Rb2GeF6 (P6_3mc, #186); DD-RSH-CAM with spin-orbit coupling; theoretical minimum direct energy gap less the fundamental gap with the dielectric-dependent range-separated hybrid DD-RSH-CAM: 0.00 eV
ordered Sc1.5In1.5NOF10 (P-1, #2); DD-RSH-CAM with spin-orbit coupling; theoretical minimum direct energy gap less the fundamental gap with the dielectric-dependent range-separated hybrid DD-RSH-CAM: 0.00 eV